PBEsol run on cubic Ag3PO4 (No. 218), biaxially strained by +1.5% in the (001) plane finished: median of the energy distribution of optical transitions = 6.377 eV, strain energy per atom = 1.422 meV per atom, mean in-plane stress (negative in compression) = 1.264 GPa
PBEsol run on monoclinic ZnN6 (No. 5), under an applied pressure of 6 GPa finished: median of the energy distribution of optical transitions = 5.654 eV